DFT results

We ran DFT (r2SCAN) on pyrochlore-type Sc<sub>2</sub>Si<sub>2</sub>O<sub>7</sub> and found that its calculated band gap is 4.32 eV.

We ran HSE06 (on a learned potential's structures, which DFT didn't relax again where its forces were small, with any size correction from that potential's own relaxations, and in HSE06's lattice) on pyrochlore Nd<sub>2</sub>Ti<sub>2</sub>O<sub>7</sub> (ion: H, by: interstitial, directions: 1) and found that its HSE06 diffusion barrier for interstitial hydrogen along the most favourable path is 0.4 eV.